Calculated properties

Formula	Symmetry	System	Functional	Result
Co7Ni2	P-31m	neutral Ni vacancy, 27-atom cell, Ni-rich	r2SCAN	E_form 1.7 eV
Ta-Nb compound Ta2Nb5	I4/mmm, tetragonal	(110)-oriented surface, 4.6 Å slab	r2SCAN	mean NN distance 2.678 angstrom; film thickness measured between the outermost atomic centers 2.234 angstrom; closest atom–atom distance 2.659 angstrom